Q: What does DFT (PBEsol) give for the (001) surface of Mg2ZnO3 (C2/m) (5.7 Å film)?
A: The electron affinity is 3.81 eV.

Q: What does DFT (PBE) give for the 4H-SiC (101̄0) surface (8.1 Å layer with hydrogen surface passivation)?
A: The electron affinity is 2.28 eV.

Task: estimate the DFT (PBE) result for the Al₂AsBi (112̄0) surface (P3m1) (4.2 Å thin film).
Answer: electron affinity 3.39 eV

Task: estimate the AM05 result for the (100) surface of GaAl2P2N (Imm2) (5.4 Å film).
Answer: electron affinity 4.74 eV

Q: What does r2SCAN meta-GGA give for a thin (101̄1)-oriented layer of Te (approx. thickness 10 Å, S instead of the outermost Te)?
A: The electron affinity is 5.09 eV.

Task: estimate the HSE06 hybrid DFT result for a sheet of TaVO5 (P21/m) (2 layers).
Answer: electron affinity 6.33 eV

Q: What does DFT (PBE) give for the ordered Sn₀.₂₅Si₀.₇₅ (112̄0) surface (R3m) (6.1 Å layer with hydrogen surface passivation)?
A: The electron affinity is 3.38 eV.

Task: estimate the DFT (PBE) result for a free-standing 2D crystal of As₂Se₃.
Answer: electron affinity 3.75 eV

Q: What does HSE06@PBE give for a free-standing 2D crystal of Pd₃P₂S₈ (P3̄m1) (3-layer slab)?
A: The electron affinity is 4.50 eV.

Task: estimate the revPBE+D3(BJ) result for the GaAl₂PAs₂ (010) surface (Imm2) (6.0 Å thin film).
Answer: electron affinity 4.83 eV

Q: What does DFT (PBEsol) give for the MgZn₂Se₃ (010) surface (Imm2) (12.2 Å thin film)?
A: The electron affinity is 4.07 eV.

Q: What does HSE06@PBE give for the Ga₂Ge₂O₇ (001) surface (C2/c) (9.3 Å thin film)?
A: The electron affinity is 4.20 eV.

Task: estimate the DFT (PBE) result for the (100) surface of HfO2 (P42/nmc) (10.8 Å film).
Answer: electron affinity 2.00 eV
Experiment gives HfO2 (phase not stated) an electron affinity of 2.5 eV.

Q: What does HSE06 hybrid DFT give for a free-standing 2D crystal of BiSb₇S₆Se₆ (remark: doubtful)?
A: The electron affinity is 4.41 eV.

Q: What does DFT (PBE) give for the CdHgSSe (112̄0) surface (P3m1) (8.6 Å thin film)?
A: The electron affinity is 4.63 eV.

Task: estimate the DFT (PBE) result for the InGaAsSb (112̄0) surface (P3m1) (6.5 Å thin film).
Answer: electron affinity 4.45 eV